(010) In₂B₂PAs₃ surface [Cm], 7.5-Å-thick slab | r2SCAN+D3(BJ)-ATM | valence band maximum below the vacuum level: 4.50 eV
W7Mo [Im-3m], neutral W-on-Mo antisite, 32-atom cell, Mo-rich | HSE06 (remark: doubtful: it includes the strain energy of another functional's geometry) | defect formation energy: 0.02 eV
Mn₂YGeSi, film with its surfaces parallel to the (100) planes, slab thickness of about 8 Å | LDA | DOS within ~0.2 eV of EF: 0.751 states/eV per atom | spin polarization P close to the Fermi level: -24.91 % | highest spin moment of any atom: 2.497 μ_B
Ni₂Fe₂Mn [R3̄m] | PBEsol | DOS within ~0.4 eV of EF: 1.402 states/eV per atom | spin polarization P close to the Fermi level: 0.83 % | highest spin moment of any atom: 2.327 μ_B
(001) Cu₂BaSe₂ surface [Pnma], 10.6-Å-thick slab | HSE06 | valence band maximum below the vacuum level: 3.46 eV
CoFe₃Ta₂ [R3̄m], neutral Ta(Fe), 24-atom supercell, referenced to the pure elements | PBEsol | defect formation energy: 0.95 eV
HgCd₅S₄Se₂ [P3m1], neutral Seᵢ, 36-atom supercell, referenced to the pure elements | PBEsol+D3(BJ) (remark: doubtful: it includes the strain energy of another functional's geometry) | defect formation energy: 0.98 eV
Fe2PtNi [R-3m], (11-20) surface, 5.2 Å film | r2SCAN | WF: 4.51 eV